Computed values

Compound, Space group, Functional, Formation energy per atom [eV/atom], experimental value
In8Se, I4/mmm, r2SCAN+rVV10, -0.05, -
CaHgSn, P63mc, r2SCAN+rVV10, -0.63, -
Y2BiO2, I4/mmm, r2SCAN meta-GGA, -2.95, -
γ-Ti3O5, -, r2SCAN+U, -3.21, "Ti3O5 (monoclinic, C2/m): formation enthalpy -2459.1 kJ/mol, or -3.1859 eV/atom (298 K)"